We ran G0W0@ωB97X-D3(BJ)//ωB97X-D3(BJ) on gaseous B(PH3) (name: (phosphine)boron) (remark: not checked against measurements; a ground state's spin is unsure) and found that its ionization energy of occupied level 7, counted from the highest, degenerate levels grouped is 15.3 eV, its ionization energy of occupied level 8, counted from the highest, degenerate levels grouped is 15.7 eV and its ionization energy of occupied level 9, counted from the highest, degenerate levels grouped is 22.3 eV.